Simulation summary

crystal & symmetry & theory & result \\
\hline
MnTe$_3$TlZr & Cmcm, orthorhombic & r2SCAN+rVV10 & zirconium 4d band centre (filled states only, Fermi level at zero) -2.72 eV; occupation n_5s per Te atom 1.8; tellurium 5s band centre (filled states only, Fermi level at zero) -11.67 eV; occupation n_5p per Te atom 4.5; tellurium 5p band centre (filled states only, Fermi level at zero) -3.19 eV \\
As$_2$CoLaPd & P4/nmm, tetragonal & r²SCAN & palladium 4d band centre (filled states only, Fermi level at zero) -3.12 eV; occupation n_4s per As atom 1.5; arsenic 4s band centre (filled states only, Fermi level at zero) -11.55 eV; occupation n_4p per As atom 3.6; arsenic 4p band centre (filled states only, Fermi level at zero) -3.83 eV \\
As$_5$La$_6$Sb & C2/m, monoclinic & r2SCAN+rVV10 & antimony 5p band centre (filled states only, Fermi level at zero) -1.46 eV; occupation n_4s per As atom 1.6; arsenic 4s band centre (filled states only, Fermi level at zero) -9.60 eV; occupation n_4p per As atom 3.9; arsenic 4p band centre (filled states only, Fermi level at zero) -1.65 eV \\
K3CrPu3S8 & R-3m & r2SCAN+rVV10 & plutonium 5f band centre (filled states only, Fermi level at zero) -1.30 eV; occupation n_3p per S atom 4.7; sulfur 3p band centre (filled states only, Fermi level at zero) -2.98 eV \\